DFT results

When KLaTi<sub>2</sub>O<sub>6</sub> (space group #123) (uniaxially strained by +3% along [100]) is calculated with DFT-LDA, the strain-induced change in total energy is 8.815 meV atom⁻¹ and the stress along the uniaxial loading direction (positive for tension) is 8.180 GPa. When SnSiO<sub>4</sub> (space group #3) (under biaxial strain of +2.4% in the (100) plane) is calculated with LAK, the strain-induced change in total energy is 2.223 meV atom⁻¹ and the average in-plane stress (σ<sub>xx</sub> + σ<sub>yy</sub>)/2 (tensile > 0) is 1.427 GPa. When In<sub>2</sub>S<sub>3</sub> (space group #166) (+1.5% biaxial (0001) strain at constant perpendicular cell length) is calculated with PET-OMat-S+D3(BJ) (machine-learned potential), the strain-induced change in total energy is 4.710 meV atom⁻¹ and the average in-plane stress (σ<sub>xx</sub> + σ<sub>yy</sub>)/2 (tensile > 0) is 2.156 GPa. When MnBi (space group #194) (under biaxial strain of +1.2% in the (0001) plane) is calculated with AM05 (remark: doubtful), the strain-induced change in total energy is 2.453 meV atom⁻¹. When a 2D sheet of W<sub>2</sub>MoS<sub>5</sub>Se (uniaxial Δa/a<sub>0</sub> = +0.5%, with a the shortest lattice vector) is calculated with CHGNet 0.3.0 (machine-learned potential), the strain-induced change in total energy is 0.160 meV atom⁻¹ and the in-plane uniaxial stress (+ tensile, − compressive) is 0.343 N/m. When a 2D sheet of GaSe (biaxial strain ε<sub>∥</sub> = +1.6%) is calculated with DFT (PBE), the strain-induced change in total energy is 3.711 meV atom⁻¹ and the average in-plane stress (tensile positive) is 1.273 N/m. When SrPbZrTiO<sub>6</sub> (space group #25) (under uniaxial strain of +3% in the [001] direction, other dimensions fixed) is calculated with PET-MAD-S 1.6 (machine-learned potential), the strain-induced change in total energy is 4.677 meV atom⁻¹ and the stress along the uniaxial loading direction (positive for tension) is 3.290 GPa. We ran DFT-LDA on SnGe<sub>6</sub>Pb (space group #156) (+2.25% biaxial (0001) strain at constant perpendicular cell length) (remark: doubtful) and found that its strain-induced change in total energy is 10.69 meV atom⁻¹. We ran rigid-ion Morse (force field) on GeZrO<sub>4</sub> (space group #65) (uniaxially strained by -1% along [010]) and found that its strain-induced change in total energy is 2.035 meV atom⁻¹ and its stress along the uniaxial loading direction (positive for tension) is -5.967 GPa. We ran DFT (PBE) on OsRuAs<sub>4</sub> (space group #10) (uniaxially strained by -1.5% along [001]) and found that its strain-induced change in total energy is 4.500 meV atom⁻¹ and its stress along the uniaxial loading direction (positive for tension) is -5.495 GPa. We ran PET-OMat-S (machine-learned potential) on GeSi<sub>2</sub>N<sub>4</sub> (space group #6) (under biaxial strain of +1% in the (001) plane) and found that its strain-induced change in total energy is 2.861 meV atom⁻¹ and its average in-plane stress (σ<sub>xx</sub> + σ<sub>yy</sub>)/2 (tensile > 0) is 3.989 GPa. We ran PET-OMat-S (machine-learned potential) on GaAlNAs (space group P3m1) (+1.5% uniaxial strain along [1-100]) and found that its strain-induced change in total energy is 1.204 meV atom⁻¹ and its stress along the uniaxial loading direction (positive for tension) is 1.514 GPa. We ran DFT (PBEsol) on AlBN<sub>2</sub> (space group #156) (under biaxial strain of +4.5% in the (0001) plane) and found that its strain-induced change in total energy is 51.05 meV atom⁻¹ and its average in-plane stress (σ<sub>xx</sub> + σ<sub>yy</sub>)/2 (tensile > 0) is 20.48 GPa. When YLuTa2O8 (space group C2) (+1% uniaxial strain along [010]) is calculated with MACE-MPA-0 (machine-learned potential), the strain-induced change in total energy is 0.717 meV atom⁻¹ and the stress along the uniaxial loading direction (positive for tension) is 1.880 GPa. When Ba<sub>2</sub>SnTiO<sub>6</sub> (space group #38) (under biaxial strain of -0.5% in the (001) plane) is calculated with DFT (PBEsol), the strain-induced change in total energy is 0.773 meV atom⁻¹ and the average in-plane stress (σ<sub>xx</sub> + σ<sub>yy</sub>)/2 (tensile > 0) is -1.679 GPa. We ran DFT (PBE) on monoclinic HfO<sub>2</sub> (space group #14) (under biaxial strain of +1.5% in the (100) plane) and found that its strain-induced change in total energy is 6.337 meV atom⁻¹ and its average in-plane stress (σ<sub>xx</sub> + σ<sub>yy</sub>)/2 (tensile > 0) is 5.763 GPa.